Calculated properties

Ba2PtCu in No. 160, ε_biax = -2.25% in the (0001) plane, all other strains zero | HSE | computed band gap: 0.00 eV
AuAg2Te2 in No. 12, +1.2% (010) biaxial strain | r²SCAN | computed band gap: 0.00 eV
NiPt in No. 10, +1% [001] uniaxial strain | HISS | computed band gap: 0.00 eV; vs experimental value: unstrained Pt0.5Ni0.5 (alloy, disordered fcc, Fm-3m): band gap = 0 eV (a metal, no gap)
BaFeSbO6 in P312, spins alternating (0001) planes | HSE | computed band gap: 2.57 eV
PtNiAg2Al6 in No. 38 | HISS | computed band gap: 0.00 eV
LaSc6InN8 in No. 12 | PBE0 | computed band gap: 1.36 eV
MgHg3Se2Te2 in Cmm2 | r²SCAN | computed band gap: 0.25 eV
Hf5Te6Se2 in No. 12 | HSE | computed band gap: 0.00 eV
BaGe3O4 in No. 190, +1.6% (10-10) biaxial strain | evGW@r2SCAN | computed band gap: 3.82 eV
Hg2Be3Se3Te2 in Cm | evGW0@r2SCAN | computed band gap: 1.51 eV
Li3AcSb2 in No. 164, lattice fixed to that of Li3AcBi2 | N12-SX | computed band gap: 0.50 eV
CS2 in No. 205 | HSE06+D3 | computed band gap: 4.43 eV
BeZnTe2 in No. 6 | optPBE-vdW | computed band gap: 1.92 eV
MgY2SiN4 in No. 121 | WC | computed band gap: 1.18 eV
K4LiCuAsBi in Cm | AK13 | computed band gap: 2.33 eV
Ni5Te8 in C2/m | HSE | computed band gap: 0.00 eV
Hf5Ta in No. 189 | r2SCAN-L | computed band gap: 0.00 eV
Ti8W in No. 139, lattice fixed to that of V8W | HSEsol | computed band gap: 0.00 eV
Sc4PtNi2Al in R-3m, -1% biaxial strain in the (0001) plane | SG4 | computed band gap: 0.00 eV
Sr2PbSnO in No. 123 | LAK | computed band gap: 0.00 eV
CTe2 in Pbcn | evGW0@r2SCAN | computed band gap: 2.08 eV
ScNb2O6 in P21/c | PBEsol+DMFT | computed band gap: 0.00 eV
Al4BPAs4 in Imm2 | GW (G0W0 from r2SCAN) | computed band gap: 1.52 eV
CdGa4Sb4Se in R3m, +1.6% biaxial strain in the (0001) plane | GW (G0W0 from r2SCAN) (remark: doubtful: the result may have an error that comes from the set-up or the analysis) | computed band gap: 0.80 eV
Fe3GaIn2 in No. 123 | HSE | computed band gap: 0.00 eV
AlBPSb in No. 6 | HSE | computed band gap: 0.00 eV
WRhNi2 in I4/mmm, -0.5% biaxial strain in the (100) plane | HSE | computed band gap: 0.00 eV
La4FeCuCo2Ge8 in No. 8 | HSEsol+SOC | computed band gap: 0.00 eV
Ni2RhAl4 in No. 166 | HSE | computed band gap: 0.00 eV
TaPt2Pd in No. 59, -1.6% (001) biaxial strain | GGA-PBEsol | computed band gap: 0.00 eV
C6H12Se2 in No. 2 | rVV10 | computed band gap: 1.60 eV
Ga2Si2O7 in No. 12 | GW (G0W0 from HSE06) | computed band gap: 6.94 eV